DFT results

Mg2TaN3 in C2/c by DFT (LDA) → energy of formation -1.61 eV/atom